Calculated properties

compound; symmetry; theory; result
Ru5Ag3; Amm2; DFT-PBEsol; theoretical bandgap energy 0.00 eV
KScTeSe; P1; DFT-HSE06; formation energy per atom -1.63 eV per atom
Na2AgCl3; Immm; DFT-PBEsol; volume per atom 21.3 A^3/atom
Pb6SSe5; C2/m; DFT-HSE06; formation energy per atom -0.60 eV per atom